Task: estimate the r2SCAN result for an O atom (bonded to 1 Ga and 2 Zn; 1.96 Å from the defect) at interstitial H (charge +1; as a hydroxyl; nearest metals Zn at 2.5 Å, Ga at 2.5 Å, Zn at 2.5 Å, Ga at 2.7 Å and Zn at 3.0 Å) in a-InGaZnO4 (low density, 5.53 g/cc) (remark: not checked against measurements; a learned potential made the glass; without the cell's charged background, about 0.2 eV higher per unit of positive charge; with the core hole its sign may differ).
Answer: O 1s binding energy shift without final-state effects, relative to the O average in the defect-free film 0.41 eV and O 1s binding energy shift in the initial-state approximation, relative to the same atom without the defect 0.51 eV

Q: What does r2SCAN-D4//ωB97X-D3(BJ) give for Cl⁻ production by DEA to gas-phase SbHCl with SbH as the neutral fragment (remark: not checked against measurements)?
A: The thermochemical threshold at 0 K is -0.40 eV.

Task: estimate the rev-vdW-DF2 result for the reaction SiCl2* → SiCl* + Cl* on Si-terminated hexagonal MoSi2(10-11) (remark: the saddle has no imaginary mode on a rigid slab; the surface itself rearranges).
Answer: stretched Cl-Si bond length in the TS geometry (bond breaking) 2.44 angstrom, q_Bader(ads) at the TS -0.42 e and ZPE correction to Ea,fwd -0.01 eV

Q: What does r2SCAN-D4//ωB97X-D3(BJ) give for the gas-phase reaction CH3CH2SH + Si(CH3)(OSiH3)3 → CH4 + Si(OSiH3)3(SCH2CH3) (second reactant: a molecular model of a methyl; surface modeled: a low-k organosilicate) (remark: not checked against measurements)?
A: The ΔH‡(298 K) relative to separated reactants on the singlet surface is 201.8 kJ mol⁻¹.

Q: What does PBEsol give for Co substituting for Al at the (211) twin boundary in θ-CuAl2 (2.71 solute atoms per nm²) (remark: may include another fault beside the boundary; the functionals differ on the solute's moment)?
A: The magnetic moment of the Co impurity is 0.00 μB.

Q: What does transition-state theory on r2SCAN+rVV10 give for the reaction SiCl4(g) → SiCl3* + Cl* (dissociative adsorption) at two top atoms that surface each other across a trough (bare Si and bare Si) on otherwise H-terminated Si(110) (1.25 nm² simulation cell) (remark: this method missed its lab check on barriers)?
A: The decadic logarithm of the rate per available site in 1/s, from the gas phase over the barrier, at 1 Torr and 400 °C is -1.3, the decadic logarithm of the rate per available site in 1/s, from the gas phase over the barrier, at 1 Torr and 600 °C is -0.4, the decadic logarithm of the rate per available site in 1/s, from the gas phase over the barrier, at 1 Torr and 800 °C is 0.1, the decadic logarithm of the rate per available site in 1/s, from the gas phase over the barrier, at 1 Torr and 1000 °C is 0.5, the log₁₀ of the first-order rate constant for reaction from the adsorbed state, in s⁻¹, at 400 °C is 7.4 and the log₁₀ of the first-order rate constant for reaction from the adsorbed state, in s⁻¹, at 600 °C is 8.6.

Task: estimate the harmonic transition-state theory on optB88-vdW//rev-vdW-DF2 result for the reaction Rh(C2H4)2(Cp)* → Rh(cyclo[CCHCHCHCH])(C2H4)2* + H* on Rh(211) precovered with 15.7 H per nm² (periodic surface cell of 1.78 square nanometres) (remark: the same calculation in rev-vdW-DF2 missed its lab check on clean surfaces' barriers; any barrier to entering the layer is left out; may be too fast, as any rise to the separated fragments isn't counted).
Answer: log10 of the probability of reaction per impinging gas molecule at 300 °C, provided the layer does not block it -1.0

Q: What does spin-polarized r2SCAN+rVV10 on geometries relaxed without spin give for a w-Al0.67Sc0.33N(0001) capacitor (Pt(111) electrodes, shorted, V = 0) (8 cation planes thick, ordered alloy with zigzag chains of the rarer cation, fcc Pt strained to fit the film, single domain, with 1 N added for each outermost cation at its top interface, polarized toward the top interface) (remark: not checked against measurements; includes any change in the interface's reconstruction)?
A: The ΔE(stoichiometric → N-rich interface), with N taken from N2 at 0 K, uncorrected is 0.66 eV per N added.

Q: What does r2SCAN+rVV10 give for HfO2 in the tetragonal P42/nmc phase with 6.25% silicon substitution on the cation sublattice (epitaxial constraint: polar phase (001), biaxial strain +3%, orientation of lowest energy for this phase, 1 SQS, Hf30Si2O64) (remark: this method missed its lab check; the tetragonal cell is distorted, and is tetragonal only on average)?
A: The mean static relative permittivity at constant strain is 19.5, the clamped static out-of-plane κ for a fourfold axis lying in the film plane is 21.0, the lowest principal static κ at fixed strain is 16.4, the intermediate principal static dielectric constant at constant strain is 20.7 and the maximum principal static dielectric constant, strain-clamped is 21.4.

Q: What does B3LYP-D4/C-PCM give for the second intermediate in the aqueous cleavage of the Si-N bond of Si(NH2)3-NHSi(NH2)3 (a cluster model of silicon nitride) by water (3 further explicit waters, in pure water, associative path; at this point: adduct)?
A: The interatomic distance r(Si-N) for the bond to the departing group is 2.049 angstrom, the length of the new Si-O bond is 1.606 angstrom and the angle of the new bond relative to the bond to the leaving group is 93 deg.

Q: What does BEEF-vdW on rev-vdW-DF2 geometries give for an ordered monolayer of the carboxylic acid C19H38O2 (R-COOH → RCOO* + ½ H2, R = octadecyl) on bare Cu(111) surface (molecules packed at 3.64 per nm², 1 to a cell) (remark: this kind of calculation missed its lab check; such changes were mostly too negative)?
A: The coating-induced work function change is -0.75 eV.

Q: What does r2SCAN + Landauer transport give for Mn substituting for Sc at the Σ5 (210)[001] symmetric tilt grain boundary in L12 Al3Sc (0.89 solute atoms per nm²) (remark: this method missed its lab check on pure metals' clean boundaries; what a magnetic solute adds depends strongly on the functional; may not be converged)?
A: The spin-up areal resistance is 3.68 fΩ m² and the spin-down specific resistance is 3.14 fΩ m².

Task: estimate the transition-state theory on optB88-vdW//r2SCAN+rVV10 result for the reaction AlMe3 → C3H8Al* + H* (by C-H scission; AlMe3 = trimethylaluminium) at a full inhibitor layer of acetic acid (bound by AcOH → C2H3O2* + ½ H2; 7.6 per nm²), less one molecule per cell, on clean Ru(0001) surface (supercell area 1.57 nm², p_gas = 10 Pa) (remark: not checked against measurements; an unconfirmed saddle; assumes that the H is carried off; the inhibitors move aside, over an unknown barrier; with estimated vibrations).
Answer: log10 of the net rate per site in s⁻¹ at 150 °C, for this reaction in the absence of competing ones 1.2, log10 of the net rate per site in s⁻¹ at 250 °C, for this reaction in the absence of competing ones 0.7 and log10 of the net rate per site in s⁻¹ at 350 °C, for this reaction in the absence of competing ones 0.4

Q: What does RPBE//PBE0-D3(BJ) give for the gas-phase reaction SiCl3OCH(CH3)2 → CH3CHCH2 + SiCl3OH (remark: not checked against measurements)?
A: The ΔH_rxn at 298 K is 30.1 kJ mol⁻¹.

Task: estimate the r2SCAN on r2SCAN+rVV10 geometries result for Y on the Hf sublattice at the 180° domain boundary on (010) in polar orthorhombic HfO2 (Pca2_1, No. 29) (tetragonal order retained and polar layers in registry across the DW, defect charge -1, site (0, 0, 0) of the nonpolar reference cell, 1 defect/53 Å² of DW, DW propagation by intra-tetrahedral O displacement) (remark: not checked against measurements).
Answer: Eb of the pristine domain wall (same wall area) 0.282 eV

Task: estimate the rev-vdW-DF2 result for the reaction Ti(CH3CH(CH2)CH3)(CH3)Cl2* + H* → Ti(CH3)Cl2* + CH3CH(CH3)CH3* on Al-terminated γ-TiAl(110) (remark: this method missed its lab check; a much lower path may exist).
Answer: reaction barrier referenced to the separately adsorbed reactants 1.37 eV

Q: What does r2SCAN give for polar Pca2₁ ZrO2 containing Gd on 12.5% of cation sites together with compensating O-site vacancies on 3.12% of O sites (stress-free, one Zr28Gd4O62 SQS, monodomain, 1 = long axis, 3 = polarization direction with fluorite as the nonpolar reference) (remark: not checked against measurements; a more distorted form of the stress-free polar phase is lower)?
A: The piezoelectric stress constant e33 is -0.91 C/m², the piezoelectric stress constant e31 is -0.57 C/m², the piezoelectric stress constant e32 is -1.14 C/m², the piezoelectric stress constant e15 is -0.02 C/m² and the piezoelectric stress constant e24 is 0.81 C/m².

Task: estimate the r2SCAN result for F at the Mo(110)/TiN(111) coincidence interface with Ti-terminated TiN (energetically preferred site, 0.98 nm² of interface per solute atom, 14:13 surface cells matched at 0.8°, mismatch strain of 0.2% and -2.7% taken up by TiN) (remark: an idealized interface, with no sites tried inside the TiN).
Answer: smallest F-Ti spacing around the F solute 2.02 angstrom, smallest F-Mo spacing around the F solute 2.19 angstrom, smallest F-N spacing around the F solute 2.64 angstrom, net atomic charge of the F solute (Bader) -0.85 e, μ_Hirshfeld(F solute) 0.00 μB and F solute Voronoi volume 10.3 Å^3

Task: estimate the ωB97X-D3(BJ) result for gaseous AlCl(OH2)⁺ (doublet, cation of: aquachloroaluminium).
Answer: q_Hirshfeld(Al) 0.70 e, q_Hirshfeld(Cl) -0.10 e, Hirshfeld charge on the aqua ligand 0.39 e, Hirshfeld atomic spin population of aluminum 0.84, Hirshfeld atomic spin population of chlorine 0.10 and Hirshfeld spin population on the aqua ligand 0.06

Q: What does r2SCAN+rVV10 give for the reaction Si-C + H2O → Si-OH + H-C of one molecule with one Si-C bond in amorphous SiOCN network in which 11% of the atoms are hydrogen (simulation cell Si40O40N18C10H14) (minimum from a search over such bonds) (remark: this method missed its lab check on reaction energies; the glass is a bond-switching model)?
A: The energy of reaction from the separated gas molecule and glass, negative when energetically favored is -3.13 eV.

Q: What does transition-state theory on ωB97M-V//r2SCAN+rVV10 give for the reaction [C2F3O2]* + HfCl4 → Cl* + [C2F3O2]HfCl3 at a full inhibitor layer of CF3COOH (bound by CF3COOH + OH* → C2O2F3* + H2O; 3.4 per nm²), less one molecule per cell, on amorphous SiO2 with 4.1 OH per nm² (1.45 nm² cell, gas at 10 Pa) (remark: not checked against measurements; one patch of a glass that a learned potential made; the slab has a lower form; with estimated vibrations)?
A: The log10 of the rate constant from the adsorbed state in s⁻¹ at 250 °C is -0.4.

Q: What does r2SCAN give for F on O's site next to interstitial H in α-quartz GeO2 (P3121) (in its lowest form at each charge) (remark: not checked against measurements)?
A: The minimum principal component of the elastic dipole tensor for q = 0 (positive = expansive) is -1.2 eV, the intermediate principal elastic dipole component, charge 0 (sign convention: positive = expansive) is 2.8 eV and the elastic dipole tensor, max. principal value (q = 0, > 0 for expansion) is 9.9 eV.

Q: What does PBE0-D3(BJ)/SMD//B3LYP-D4 give for the aqueous Si(OSiH3)2(OH)-OSiH3 + H3PO4 + H3O⁺ reaction (Si–O cleavage, SiO2 cluster model) (extra explicit H2O: 3, etchant: 1 mol/L, preassociated, mechanism: associative) (remark: this method missed its lab check; the change with temperature is unreliable)?
A: The log10 of the Eyring rate constant per bond (s⁻¹) at 80 °C and 1 M preassociated etchant is 0.8 and the log10 of the Eyring rate constant per bond (s⁻¹) at 160 °C and 1 M preassociated etchant is 0.9.

Task: estimate the r2SCAN with HSE06 band edges result for As incorporated on the N sublattice in c-boron nitride (growth conditions chosen to minimise the dopant's formation energy, chemical potentials of 0 eV (As) and -2.39 eV (N) referenced to the elements) (remark: not converged with the cell's size; not checked against measurements).
Answer: formation energy E_f of the defect with charge +2 for a Fermi level at the top of the valence band 6.24 eV, formation energy E_f of the defect with charge +1 for a Fermi level at the top of the valence band 6.57 eV, formation energy E_f of the defect with charge 0 for a Fermi level at the top of the valence band 7.65 eV and formation energy with the Fermi level at midgap 7.65 eV

Task: estimate the ωB97M-V/SMD//B3LYP-D4 result for the third transition state in the aqueous cleavage of the Si-O bond of Si(OH)2-O in the ring Si(OH)2O(SiH2O)4 (a cluster model of SiO2) by acid hydrolysis with H3O⁺ (3 further explicit waters, etchant at 1 mol/L, associative path; at this point: Si-O breaks and 2 H transfers).
Answer: Wiberg bond order between the central Si and the leaving O 0.34, intrinsic atomic orbital (IAO) charge on the Si center 1.90 e and net atomic charge of the leaving O from IAO population analysis -0.84 e

Task: estimate the PBE0-D3(BJ)/SMD//B3LYP-D4 with no outer waters result for the aqueous conversion of [La(NO3)(H2O)7]²⁺ (square antiprismatic, singlet, ligand bound by 1 O) to [La(NO3)(H2O)7]²⁺ (capped square antiprismatic, singlet, ligand bound by 2 O) (ligand, in any protonation state: nitrate) (remark: not checked against measurements).
Answer: standard Gibbs energy change (ΔG°, 25 °C) -6.3 kJ mol⁻¹

Q: What does r2SCAN give for 3C-SiC:Ga (F-43m, [Ga] = 3.0×10²¹ cm⁻³, 6.25% of Si sites) (periodically repeated neutral dopants, lattice constants fixed at the undoped r2SCAN values, no SOC) (remark: the same calculation in HSE06 missed its lab check)?
A: The theoretical band gap change of the undoped host at the same hole concentration in a jellium background is 0.077 eV, the optical effective mass m*_opt of the dopant-free host with as many holes and a uniform neutralizing background is 0.740 m_e and the unscreened plasma frequency ħω_p (undoped host, same hole density, compensating jellium) is 2.37 eV.

Q: What does transition-state theory on optB88-vdW//r2SCAN+rVV10 give for the reaction MoO2Cl2 → MoO2Cl* + Cl* at a full inhibitor layer of ethanol (bound by EtOH → C2H5O* + H*; 5.1 per nm²), less one molecule per cell, on bare TiSi2 (C54) (001) (supercell area 1.57 nm², p_gas = 10 Pa) (remark: not checked against measurements; an unconfirmed saddle; other bonds change too; the inhibitors move aside, over an unknown barrier; the product can fall back, so it assumes a further step that takes 1 s; the slab has a lower form; with estimated vibrations)?
A: The log10 of the net rate per site in s⁻¹ at 250 °C, for this reaction in the absence of competing ones is 4.0, the log10 of the net rate per site in s⁻¹ at 400 °C, for this reaction in the absence of competing ones is 2.2 and the log10 of the net rate per site in s⁻¹ at 550 °C, for this reaction in the absence of competing ones is -0.7.

Q: What does HSE06 give for a N–H defect pair (N_O–H_i) in monoclinic hafnium oxide (charge -1, spin 1/2, on the O site with 3 Hf at a mean 2.08 Å, about C1 symmetry, nucleus: Hf with 7 O at 2.08 to 2.25 Å, 3.26 Å from the atom with the most spin) (remark: hardly checked against measurements for such a metal; this charge is never the stable one; the orbital term is left out, and may be large; the isotropic part lacks core polarization)?
A: The hafnium-177 hyperfine interaction tensor eigenvalue closest to zero is -10.0 MHz, the ¹⁷⁷Hf principal hyperfine coupling constant (middle by magnitude) is -26.5 MHz and the ¹⁷⁷Hf HFC principal value Aii (greatest in magnitude) is -28.2 MHz.

Q: What does ωB97X-D3(BJ) give for gaseous InCl(NH2)⁻ (singlet, anion of: amidochloroindium)?
A: The q_Hirshfeld(In) is -0.06 e, the q_Hirshfeld(Cl) is -0.53 e and the Hirshfeld charge of the amido ligand is -0.41 e.

Q: What does dielectric-dependent range-separated hybrid r2SCAN give for intralayer Mn interstitial in free-standing monolayer 2H-WS2 (remark: the same atoms are lower as another defect; a charge is only barely stable; such values missed their lab check)?
A: The charge-state transition level (−/2−) referenced to the VBM is 2.88 eV, the charge-state transition level (−/2−) under the CBM is 0.05 eV and the (-1/-2) charge transition level relative to the vacuum level is -3.56 eV.

Task: estimate the r2SCAN result for a Ga atom (bonded to 4 O; 3.60 Å from the defect) at interstitial H (charge -1; as a hydroxyl; nearest metals Ga at 2.5 Å, Ga at 2.5 Å, Zn at 2.6 Å, Zn at 2.7 Å and Ga at 3.1 Å) in amorphous Ga-Zn-O with Ga:Zn = 2:1 (remark: not checked against measurements; a learned potential made the glass; metals trap two of the electrons, and in HSE06 such forms are almost never as stable as charge +1; includes a lasting rearrangement of the glass; without the cell's charged background, about 0.2 eV higher per unit of positive charge; with the core hole its sign may differ).
Answer: Ga 1s binding energy shift without final-state effects, relative to the Ga average in the defect-free film -0.02 eV and Ga 1s binding energy shift in the initial-state approximation, relative to the same atom without the defect -0.09 eV